{"compound": "tetragonal Hg2GeTe4", "space_group": "I-4", "method": "r2SCAN+rVV10", "density [g cm⁻³]": 7.17, "energy above the convex hull of competing phases [meV per atom]": -17, "E_coh per atom [eV per atom]": 2.35}
{"compound": "tetragonal ScMoCrGa", "space_group": "P4_2/mmc", "method": "r2SCAN+rVV10", "density [g cm⁻³]": 6.54, "energy above the convex hull of competing phases [meV per atom]": 327, "E_coh per atom [eV per atom]": 4.27}
{"compound": "cubic LiMg2In", "space_group": "F-43m", "system": "ISPIN = 1", "method": "r2SCAN", "density [g cm⁻³]": 3.42, "E_coh per atom [eV per atom]": 2.03, "electronic density of states at the Fermi level N(EF) [per eV per atom]": 0.281}
{"compound": "cubic PdGa2", "space_group": "Fm-3m", "method": "r2SCAN", "density [g cm⁻³]": 7.87, "E_coh per atom [eV per atom]": 3.69, "electronic density of states at the Fermi level N(EF) [per eV per atom]": 0.35}
{"compound": "Na2SbBr4", "space_group": "I4/mmm", "method": "r2SCAN+rVV10", "density [g cm⁻³]": 3.92, "energy above the convex hull of competing phases [meV per atom]": 127, "E_coh per atom [eV per atom]": 2.72, "electronic density of states at the Fermi level N(EF) [per eV per atom]": 0.14}
{"compound": "orthorhombic Rb2Pd3S4", "space_group": "Fmmm", "method": "r2SCAN", "density [g cm⁻³]": 4.56, "energy above the convex hull of competing phases [meV per atom]": -67, "E_coh per atom [eV per atom]": 3.71}
{"compound": "orthorhombic VCoB", "space_group": "Pnma", "method": "r2SCAN", "density [g cm⁻³]": 7.16, "energy above the convex hull of competing phases [meV per atom]": 103, "E_coh per atom [eV per atom]": 5.70, "electronic density of states at the Fermi level N(EF) [per eV per atom]": 0.76}
{"compound": "KTa3Te3", "space_group": "P21/m", "method": "r2SCAN+rVV10", "density [g cm⁻³]": 8.24, "energy above the convex hull of competing phases [meV per atom]": 8, "E_coh per atom [eV per atom]": 5.31, "electronic density of states at the Fermi level N(EF) [per eV per atom]": 0.51}
{"compound": "rhombohedral barium nitride", "space_group": "R-3c", "method": "r2SCAN+rVV10", "density [g cm⁻³]": 5.63, "E_coh per atom [eV per atom]": 3.82, "observed": "Ba3N2 (phase not stated): density 4.783 g/cm³ (298 K)"}
{"compound": "triclinic Si4O7S", "space_group": "P1", "method": "r2SCAN+rVV10", "density [g cm⁻³]": 2.36, "E_coh per atom [eV per atom]": 6.24}
{"compound": "Rb2Pt", "space_group": "Fm-3m", "method": "r2SCAN", "density [g cm⁻³]": 5.01, "energy above the convex hull of competing phases [meV per atom]": 123, "E_coh per atom [eV per atom]": 2.41}
{"compound": "inverse perovskite lithium barium fluoride", "method": "r2SCAN+rVV10", "density [g cm⁻³]": 5.38, "E_coh per atom [eV per atom]": 5.15, "observed": "density 5.2 g/cm³"}
{"compound": "monoclinic KAu(IO3)4", "space_group": "C2", "method": "r2SCAN", "density [g cm⁻³]": 5.31, "energy above the convex hull of competing phases [meV per atom]": -6, "E_coh per atom [eV per atom]": 2.87}
{"compound": "tetragonal BaMoOsP2", "space_group": "I-4m2", "method": "r2SCAN", "density [g cm⁻³]": 7.80, "E_coh per atom [eV per atom]": 5.24, "electronic density of states at the Fermi level N(EF) [per eV per atom]": 0.713}
{"compound": "rhombohedral Sn3SF4", "space_group": "R3", "method": "r2SCAN", "density [g cm⁻³]": 4.82, "energy above the convex hull of competing phases [meV per atom]": 119, "E_coh per atom [eV per atom]": 3.84}
{"compound": "orthorhombic silver metaphosphate", "space_group": "P2_12_12_1", "method": "r2SCAN+rVV10", "density [g cm⁻³]": 4.84, "energy above the convex hull of competing phases [meV per atom]": 27, "E_coh per atom [eV per atom]": 4.76}
{"compound": "trigonal Cs4SnSbF3", "space_group": "P3m1", "method": "rev-vdW-DF2", "density [g cm⁻³]": 4.82, "energy above the convex hull of competing phases [meV per atom]": 10}
{"compound": "rhombohedral Cs4ZrTe3Se", "space_group": "R3c", "method": "r2SCAN+rVV10", "density [g cm⁻³]": 4.37, "energy above the convex hull of competing phases [meV per atom]": -13, "E_coh per atom [eV per atom]": 3.52}
{"compound": "AgScS2", "space_group": "P-3m1", "method": "r2SCAN+rVV10", "density [g cm⁻³]": 4.71, "E_coh per atom [eV per atom]": 4.80}
{"compound": "cubic La4SnSe3", "space_group": "Pm-3m", "method": "r2SCAN+rVV10", "density [g cm⁻³]": 6.29, "E_coh per atom [eV per atom]": 5.51, "electronic density of states at the Fermi level N(EF) [per eV per atom]": 0.474}
{"compound": "shandite-type Ni3Sn2S2", "space_group": "R-3m", "method": "r2SCAN+rVV10", "density [g cm⁻³]": 7.08, "energy above the convex hull of competing phases [meV per atom]": 3, "E_coh per atom [eV per atom]": 4.39, "electronic density of states at the Fermi level N(EF) [per eV per atom]": 0.40, "observed": "density 6.97 g/cm³ (rhombohedral, calculated from X-ray cell)"}
{"compound": "rhombohedral La4Ac", "space_group": "R-3m", "method": "r2SCAN+rVV10", "density [g cm⁻³]": 6.89, "E_coh per atom [eV per atom]": 4.14}
{"compound": "tetragonal MgHgIn", "space_group": "P4mm", "method": "r2SCAN", "density [g cm⁻³]": 8.34, "E_coh per atom [eV per atom]": 1.66, "electronic density of states at the Fermi level N(EF) [per eV per atom]": 0.33}
{"compound": "HfZnAl", "space_group": "Imma", "method": "r2SCAN", "density [g cm⁻³]": 9.08, "energy above the convex hull of competing phases [meV per atom]": -5, "E_coh per atom [eV per atom]": 4.24, "electronic density of states at the Fermi level N(EF) [per eV per atom]": 0.60}
{"compound": "cubic SrNiH3", "space_group": "Pm-3m", "method": "r2SCAN", "density [g cm⁻³]": 5.08, "energy above the convex hull of competing phases [meV per atom]": 27, "E_coh per atom [eV per atom]": 3.15, "electronic density of states at the Fermi level N(EF) [per eV per atom]": 0.18}
{"compound": "monoclinic K2Na3IO6", "space_group": "C2/m", "method": "r2SCAN+rVV10", "density [g cm⁻³]": 3.72, "energy above the convex hull of competing phases [meV per atom]": -2, "E_coh per atom [eV per atom]": 3.46}
{"compound": "YScCF2", "space_group": "R-3m", "method": "r2SCAN+rVV10", "density [g cm⁻³]": 4.39, "E_coh per atom [eV per atom]": 6.26}
{"compound": "trigonal K2Al2Sb2O7", "space_group": "P-3m1", "method": "r2SCAN", "density [g cm⁻³]": 3.64, "energy above the convex hull of competing phases [meV per atom]": -44, "E_coh per atom [eV per atom]": 4.94}
{"compound": "monoclinic Li2TlLuO4", "space_group": "P2_1/m", "method": "r2SCAN", "density [g cm⁻³]": 7.92, "energy above the convex hull of competing phases [meV per atom]": 4, "E_coh per atom [eV per atom]": 4.84}
{"compound": "tetragonal ThFe2P2", "space_group": "I4/mmm", "method": "r2SCAN", "density [g cm⁻³]": 8.79, "energy above the convex hull of competing phases [meV per atom]": 40, "E_coh per atom [eV per atom]": 5.27, "electronic density of states at the Fermi level N(EF) [per eV per atom]": 0.40}
{"compound": "Ga2O3", "space_group": "Pbcn", "method": "r2SCAN", "density [g cm⁻³]": 6.63, "energy above the convex hull of competing phases [meV per atom]": 77, "E_coh per atom [eV per atom]": 4.85, "observed": "Ga2O3 (C2/m): cohesive energy 4.94 eV per atom (heats of formation); Ga2O3 (α, corundum, R-3c): density 6.4666 g/cm³"}
{"compound": "hexagonal Ti5Si3N", "space_group": "P6_3/mcm", "method": "r2SCAN", "density [g cm⁻³]": 4.59, "energy above the convex hull of competing phases [meV per atom]": -23, "E_coh per atom [eV per atom]": 5.79, "electronic density of states at the Fermi level N(EF) [per eV per atom]": 0.43}